| compound | symmetry | system | functional | remark | E_vac − E_F [eV] |
|---|---|---|---|---|---|
| BaAsF | Cmcm | (110) surface, 8.5 Å film | r2SCAN+D3(BJ) | - | 2.02 |
| YAuAgIn | - | slab model of the (110) surface, about 10 Å thick, with Cu for the outermost Ag | HSE06 hybrid DFT | - | 3.69 |
| (111) VCr surface | Fd-3m, cubic | 16.6 Å film | DFT (PBEsol) | - | 4.14 |
| NbMoSe2Te2 | Cm | sheet, 1 layer | OFR2 | doubtful | 4.94 |
| (0001) Pt7Ag2 surface | P-31m, trigonal | 20.7 Å film | r2SCAN+SOC | - | 5.68 |
| La6In2Sb | - | (10-10) film, about 8 Å thick (on the ordered crystal's own axes), with Al for the outermost In | DFT (PBEsol) | - | 3.07 |
| Ir2RhAl8 | - | slab model of the (001) surface, about 11 Å thick (on the ordered crystal's own axes) | HSEsol | - | 4.76 |
| (110) Nb2CN surface | Cmc21, orthorhombic | 4.1 Å film | HSE06 hybrid DFT | - | 2.66 |
| (110) Ir3Ni7 surface | C2/m, monoclinic | 10.4 Å film | HSE06 hybrid DFT | - | 4.85 |
| TaMoTe4 | - | Sb replacing Te (site 2 of 4) in a sheet, 1 in 24 | DFT-LDA | doubtful | 5.09 |
| (10-10) CaC6 surface | R-3m, rhombohedral | 5.0 Å film | HSE06 hybrid DFT | - | 3.48 |
| FeCoPd2 | I4/mmm | (100) surface, 3.7 Å film | r2SCAN meta-GGA | - | 4.66 |
| Sr4Sb2N | - | slab model of the (100) surface, about 10 Å thick (on the ordered crystal's own axes) | AM05 | doubtful | 2.85 |
| Bi2Sb2S3Te3 | - | Cd substituting for Bi in a sheet, 1 in 4 | r2SCAN meta-GGA | doubtful | 5.43 |
| (110) TaWMo2 surface | P4/mmm, tetragonal | 9.0 Å film | v2-sregTM | - | 4.72 |
| Hf2RhZn | - | slab model of the (110) surface, about 9 Å thick | r2SCAN meta-GGA | - | 4.28 |
| (101) VMo4Si3 surface | I4/mcm, tetragonal | 6.4 Å film | HSE06 hybrid DFT | - | 4.26 |
| Zr2Al3 | - | slab model of the (110) surface, about 9 Å thick ({210} on the underlying cubic axes) | r2SCAN meta-GGA | - | 3.64 |
| (11-20) Ti3AgS6 surface | R-3, rhombohedral | 8.8 Å film | DFT-LDA | - | 5.45 |
| (11-20) ordered Hf1.5Zr0.5BiAs surface | P3m1, trigonal | 7.8 Å film | HSE06 hybrid DFT | - | 4.11 |
| CaPt2GeSi | P4/nmm | (100) surface, 10.6 Å film | DFT (PBEsol) | - | 4.16 |
| Y2ZrAs3 | I4/mmm | (110) surface, 5.6 Å film | DFT (PBEsol) | - | 3.64 |
| (010) Hf3Pt2PdZnIn2 surface | Amm2, orthorhombic | 6.4 Å film | vdW-DF-cx | - | 4.04 |
| Ru2Co3 | - | slab model of the (100) surface, about 11 Å thick ({211} on the underlying cubic axes), with Cu for the outermost Ru | HISS | doubtful | 4.37 |
| (010) TiNbMo5 surface | Fmm2, orthorhombic | 11.2 Å film | r2SCAN meta-GGA | - | 4.55 |
| (10-11) MgCu6Zn6 surface | P6/mmm, hexagonal | 11.4 Å film | DFT (PBEsol) | - | 4.53 |
| Ba2Ag | - | slab model of the (100) surface, about 12 Å thick, with Cd for the outermost Ag | AM05 | - | 1.28 |
| (110) VMnAl2 surface | F-43m, cubic | 8.3 Å film | DFT-LDA | doubtful | 4.56 |
| WOF3 | Cmcm | sheet, 2 layers | HSEsol | - | 5.51 |
| (110) Ti3Mo surface | Imma, orthorhombic | 9.0 Å film | DFT (PBEsol) | - | 4.45 |
| VSiSb | P4/nmm | (100) surface, 8.8 Å film | DFT (PBEsol) | - | 4.54 |
| (110) Sc5Fe surface | C2/m, monoclinic | 12.2 Å film | r2SCAN+rVV10 | - | 2.90 |